DFT results

Compound	Symmetry	Case	Method	Remark	Result	experiment
chalcopyrite zinc tin arsenide	I-42d, No. 122	Zn-site Pd (PdZn), 1 in 8	r²SCAN+rVV10	-	theoretical energy separation between the highest filled and lowest empty states 0.000 eV	-
chalcopyrite CdGeP2	I-42d	-	PBEsol+D3(BJ)	-	theoretical largest gap near EF 0.828 eV; theoretical energy separation between the highest filled and lowest empty states 0.828 eV	band gap = 1.72 eV (chalcopyrite, 298 K, direct)
Co3NiAg2Al6	I4mm	-	HISS	doubtful	V/N 13.3 Å³ per atom	-
Au2ClF3	C2, No. 5	-	HSE06+D3(BJ)	-	V/N 17.7 Å³ per atom	-
Pd2Ta	Immm, No. 71	(010) surface, 3.8 Å film	PBEsol+DMFT	-	largest paramagnetic-state d-shell local moment at long times 0.026 μ_B; largest unscreened (instantaneous) d-shell local moment 0.781 μ_B; quasiparticle mass renormalisation 1.024	-
BaSr	-	(10-10)-cut slab, about 11 Å thick, with Ca for the outermost Ba	HSE06	-	theoretical VBM–CBM gap 0.00 eV	-
CaScCuSe3	Cmcm	Zn substituting for Cu, 1 in 6	r2SCAN	-	theoretical largest gap near EF 1.052 eV; theoretical energy separation between the highest filled and lowest empty states 0.000 eV	-
CsLaTe2	R3m, No. 160	-	r2SCAN	-	ΔHf -1.76 eV atom⁻¹	-
titanium monotelluride	Pnma, No. 62	(001) surface, 10.0 Å film	HSE06	-	DOS near EF (about ±0.2 eV) 0.264 states/eV per atom	-
CdS2Sn2Te	Cmcm, No. 63	-	LDA	-	DOS near EF (about ±0.4 eV) 0.146 states/eV per atom	-
PtZn3	Pm-3m, No. 221	neutral H interstitial (H_i), 32-atom cell	PBEsol	-	DOS near EF (about ±0.4 eV) 0.259 states/eV per atom	-
SeTe3W2	P-3m1, No. 164	neutral antisite W on the Te sublattice (WTe) (site 1 of 3), 48-atom cell	r²SCAN+rVV10	-	average outward displacement of the defect's nearest neighbors -0.303 Å; largest host-atom relaxation distance 0.310 Å	-
Ge4SiSn5	Cm, No. 8	-	mBEEF	doubtful: it includes the strain energy of another functional's geometry	ΔHf 0.10 eV atom⁻¹	-
CuHf4Rh	P4/mmm, No. 123	-	PBEsol	-	C33 191.9 GPa; C44 77.47 GPa; VRH Poisson's ratio 0.312; isotropic aggregate VP 4.109 km/s; S-wave velocity of the polycrystalline material 2.150 km/s; Debye temperature derived from elastic moduli 272.1 K	-
BaPd2SnSb	P21/m	(010) surface, 7.0 Å film	HISS	-	DOS near EF (about ±0.2 eV) 0.484 states/eV per atom	-
Li2FeSiO4	Pmn21	Cu substituting for Fe, 1 in 4	r²SCAN+rVV10	-	total spin magnetic moment of the cell 13 μ_B; largest single-site spin moment (m_max) 3.604 μ_B	-
SbSiTi	P4/nmm, No. 129	(100) surface, 7.2 Å film	HSE06	-	theoretical VBM–CBM gap 0.00 eV	-
Ag3Al2Zn4	C2/m, No. 12	neutral missing Zn atom (VZn) (next to 6 Ag, 2 Al and 4 Zn), 36-atom cell	r2SCAN	-	average outward displacement of the defect's nearest neighbors -0.019 Å; largest host-atom relaxation distance 0.096 Å	-
Co3Hf2Sc2	R-3m, No. 166	-	r²SCAN+rVV10	-	DOS near EF (about ±0.2 eV) 0.363 states/eV per atom	-
HfSn2GeO8	Cm	neutral O vacancy (site 7 of 8), 36-atom cell	DD-r²SCANH+SOC	-	theoretical largest gap near EF 3.697 eV; theoretical energy separation between the highest filled and lowest empty states 3.697 eV	-
IrSiSr	P2_13, No. 198	-	SOGGA	-	theoretical VBM–CBM gap 0.00 eV	-
Al4Ca2CuPd	Amm2, No. 38	neutral missing Pd atom (VPd), 32-atom cell	r²SCAN+D3(BJ)-ATM	-	DOS near EF (about ±0.4 eV) 0.365 states/eV per atom	-
Cs2S4SrZn2	C2/m, No. 12	(010) surface, 8.1 Å film	HSE06	-	E_vac − E_VBM 4.69 eV	-
zinc hexafluorotitanate	Fm-3m, No. 225	neutral missing Zn atom (VZn), 32-atom cell, from the pure elements	LDA	doubtful: it includes the strain energy of another functional's geometry	formation energy E_f 10.25 eV	-
AgCu	P4/nmm	(100) surface, 8.5 Å film	HSE06	-	theoretical VBM–CBM gap 0.00 eV	-
MnV4W3	P4/mmm, No. 123	-	HSE06	doubtful: it includes the strain energy of another functional's geometry	ΔHf 0.08 eV atom⁻¹	-
Zr7C2N5	C2/m	neutral Zr vacancy (site 4 of 4), 42-atom cell	r²SCAN+SOC	-	DOS near EF (about ±0.4 eV) 0.219 states/eV per atom	-
Heusler Cu2GaSc	Fm-3m, No. 225	(110) surface, 6.5 Å film	PBEsol	-	specific surface energy 1.56 J/m2	-
Sc4IrZn3	P4/mmm	W substituting for Sc, 1 in 16	PBEsol	-	DOS near EF (about ±0.4 eV) 0.623 states/eV per atom	-
Au2Cu4Pt	I4/mmm, No. 139	Pt-site Al (AlPt), 1 in 4	WC	-	DOS near EF (about ±0.4 eV) 0.325 states/eV per atom	-
C5HfZr5	P-1, No. 2	neutral missing Zr atom (VZr) (site 3 of 3), 33-atom cell	r²SCAN+SOC	-	DOS near EF (about ±0.4 eV) 0.269 states/eV per atom	-
CCdFKO3	P-6c2, No. 188	neutral missing F atom (VF), 42-atom cell, from the pure elements	r²SCAN+rVV10	-	formation energy E_f 5.48 eV	-